In2Hf2O7 (indium hafnium oxide) (#12) by GGA-PBEsol -> E_f -2.51 eV/atom
SrSnO3 (strontium tin oxide) (#74), -2% biaxial strain in the (100) plane by r²SCAN -> optical transition energy (median) 9.858 eV, strain-induced change in total energy 12.41 meV per atom, average in-plane stress (σxx + σyy)/2 (tensile > 0) -7.379 GPa
Cs2MnCl5Br (#107), spins up-up-down by HSE -> maximum atom-resolved spin moment 3.294 μB, ΔE vs. the calculation with initially parallel spins -1.933 meV per Mn atom
Y5Sc3Bi6As2 (yttrium scandium bismuth arsenide) (#166) by GGA-PBEsol -> E_f -0.95 eV/atom
Au3Cd4 (I4/mmm) by r²SCAN -> atomic volume 19.5 A^3/atom
InSbO4 (#63) by r²SCAN -> VRH shear modulus G 27.82 GPa, modulus of elasticity (Hill average) 72.91 GPa, νH 0.310, isotropic aggregate VP 4.197 km/s, polycrystalline transverse sound velocity 2.201 km/s
Ag4TeSe2 (#1) by GGA-PBEsol -> longest Te bond length in the first coordination shell 2.926 Å
LiAuH2S2 (#6) by r²SCAN -> CBM effective mass 0.29 m₀
Ca4PSe2Cl (I4/mmm) by HSE -> E_f -2.00 eV/atom
URuGa5 (P4/mmm), +3.6% shear strain between [110] and [001] by r²SCAN (remark: not the ground state; doubtful: the cells may be in different spin or electronic states, so their differences needn't come from the stated change) -> strain-induced change in total energy -2.770 meV per atom
ordered Ga2CS0.5Se0.5 (#82), on the lattice of Al4C2SSe by r²SCAN -> mean NN distance 2.079 Å, mean distance d_avg of the 2 nearest atoms from the Ga site 1.963 Å
ordered Gd3Ga0.2Al0.8 (#146) by PBE+U -> atomic volume 28.9 A^3/atom